| Formula | Space group | System | Method | Result |
|---|---|---|---|---|
| Mn4IrPdNi2 | Cmmm | at 10 GPa | r²SCAN | density of states within about 0.2 eV of the Fermi energy 0.794 states/eV per atom; near-E_F spin polarization 18.75 %; largest local magnetic moment (spin contribution) 3.295 Bohr magnetons |
| Sc2BiS | R-3m, rhombohedral | - | BLYP | density of states within about 0.2 eV of the Fermi energy 0.561 states/eV per atom; average Fermi velocity 4.005 10⁵ m/s |